First-principles data

monoclinic BiMnIn₂S₆ [No. 11] by r2SCAN+rVV10 -> mean onsite force constant of the bismuth atoms 109 N/m, mean onsite force constant of the manganese atoms 170 N/m, mean onsite force constant of the indium atoms 121 N/m, mean onsite force constant of the sulfur atoms 111 N/m